First-principles data

PBEsol predicts that the CoFe (010) surface (P2₁/m) (9.9 Å thick film) has an average DOS within approximately ±0.2 eV of the Fermi level of 0.958 states/eV per atom, a spin polarization ratio near the Fermi energy of -66.11 % and a largest local spin magnetic moment μ_spin of 2.732 Bohr magnetons.